- free-standing (001) slab of polar orthorhombic (Pca21) Hf<sub>0.5</sub>Zr<sub>0.5</sub>O<sub>2</sub> with 6 cation layers, polar axis ∥ c, alternating Hf/Zr planes, 2 HCl added per face per 26 Å², +/− faces from as-cut P: r2SCAN+rVV10 (remark: not checked against measurements; the film left that phase as it relaxed, and what it became depends on the search) (d_1,2 − d<sub>bulk</sub>)/d<sub>bulk</sub> for cation planes numbered from the +P face -8.3 %, (d_2,3 − d<sub>bulk</sub>)/d<sub>bulk</sub> for cation planes numbered from the +P face 6.9 %, (d_3,4 − d<sub>bulk</sub>)/d<sub>bulk</sub> for cation planes numbered from the +P face -7.4 %, (d_4,5 − d<sub>bulk</sub>)/d<sub>bulk</sub> for cation planes numbered from the +P face 6.9 %, (d_5,6 − d<sub>bulk</sub>)/d<sub>bulk</sub> for cation planes numbered from the +P face -8.3 %
- free-standing HfO<sub>2</sub> slab (parent phase: monoclinic P21/c, orientation: (111), cation layers: 5), surface cell: 2 × 1, adsorbates: none: r2SCAN+rVV10 (remark: this method missed its lab check) deviation of the cation interplanar spacing d_1,2 from its bulk value (planes indexed from the surface, averaged over the two film surfaces) -0.3 %, deviation of the cation interplanar spacing d_2,3 from its bulk value (planes indexed from the surface, averaged over the two film surfaces) 0.2 %
- a free-standing (010) film of 6 cation layers cut from monoclinic (P21/c) ZrO2, with 1 × (3 O replaced by 2 N) on each face per 27 Å² cell: r2SCAN+rVV10 (remark: not checked against measurements) deviation of the cation interplanar spacing d_1,2 from its bulk value (planes indexed from the surface, averaged over the two film surfaces) -5.9 %, deviation of the cation interplanar spacing d_2,3 from its bulk value (planes indexed from the surface, averaged over the two film surfaces) 0.3 %, deviation of the cation interplanar spacing d_3,4 from its bulk value (planes indexed from the surface, averaged over the two film surfaces) 0.0 %